SrGeF (R-3m), (11-20) surface, 6.1 Å film by PBEsol (remark: doubtful) => work function 3.0 eV
Ru5Mo2 (R-3m), (11-20) surface plane, 4.0 Å slab by r²SCAN => work function 4.2 eV
Ru2Si (C2/m), (001) surface plane, 16.2 Å slab by r²SCAN+rVV10 => work function 4.7 eV
Ru2AlP (Cmcm), (100) surface, 7.7 Å film by HSE06 => work function 4.3 eV
SnRh5 (Cmmm), (010) surface plane, 5.8 Å slab by PBEsol => work function 5.1 eV
AuPt5V4 (P4/mmm), (110) surface plane, 7.6 Å slab by r²SCAN => work function 4.9 eV
Pd4TaMg3 (P4/mmm), (110) surface plane, 6.2 Å slab by r²SCAN => work function 4.1 eV
Ga2AuPdCa (P4/nmm), (100) surface plane, 6.3 Å slab by r²SCAN+rVV10 => work function 3.8 eV
Ag4Ti (I4/m), (100) surface plane, 12.8 Å slab by r²SCAN+SOC => work function 4.3 eV
Co5Ru2 (R-3m), (10-11) surface plane, 11.0 Å slab by PBEsol => work function 4.8 eV
PtNiZn3 (C2/c), (010) surface, 13.6 Å film by vdW-DF3-opt2 => work function 4.1 eV
VPd2Ag (P4/mmm), (110) surface, 3.9 Å film by r²SCAN => work function 4.6 eV